DFT results

Q: What does rigid-ion Morse (force field) give for O8 Si3 Sn1 (space group C2, No. 5) ([001] axis strained uniaxially by -0.5%)?
A: The volume is 14.7 Å³/atom.